## YZr₂Ni [No. 99]
DFT-PBEsol results
elastic tensor component C13: 65.47 GPa
elastic tensor component C33: 109.0 GPa
elastic tensor component C44: 40.61 GPa
orientationally averaged unscreened plasma frequency: 3.809 eV
intraband plasma energy for polarisation parallel to the basal plane: 4.029 eV
unscreened plasma frequency along c: 3.327 eV

## In₂GaAlP₃Sb [No. 8]
LC-ωPBE results
min. optical phonon freq. at Γ (imag. as negative): 71.29 cm⁻¹

## ScRuGa₅ [No. 123]
HISS results
near-Fermi-level density of states (DOS, window half-width ≈ 0.2 eV): 0.273 states/eV per atom

## HfGe₅N₈ [No. 216]
RPA@r²SCAN results
formation energy from the elements: -0.20 eV/atom

## CuGeBi [No. 216]
DFT-PBEsol results
remark: without LO-TO splitting
highest optical phonon frequency at Γ: 129 cm⁻¹

## B₂NP [No. 31]
DFT (r2SCAN) results
remark: without LO-TO splitting
highest optical phonon frequency at Γ: 991 cm⁻¹

## WPt₅ [No. 189]
hybrid DFT (HSE06) results
volume per atom: 15.1 Å^3/atom

## Sc₃In₂YN₆ [No. 164]
DFT (LDA) results
volume per atom: 11.9 Å^3/atom

## Na₂MoO₂S₂ [No. 15]
HISS results
remark: doubtful: it relaxed to a cell whose proportions differ from the given one's by over 8%
theoretical energy band gap: 3.41 eV

## ordered ZnS₀.₅Se₀.₅ [No. 156], pressurized to 4 GPa
DFT (r2SCAN) results
lattice parameter along the a axis: 3.834 Å
length of lattice vector c: 6.311 Å
mass per unit volume: 4.997 g/cc
mean distance to the closest neighbouring atom: 2.325 Å
shortest center-to-vertex distance in the S coordination polyhedron: 2.295 Å
d_max from S to its first coordination shell: 2.326 Å

## Zr₂P₂O [No. 12]
DFT-PBEsol results
remark: without LO-TO splitting
highest optical phonon frequency at Γ: 600 cm⁻¹

## Zr₂WIn [No. 123]
DFT-PBEsol results
min. optical phonon freq. at Γ (imag. as negative): 119.5 cm⁻¹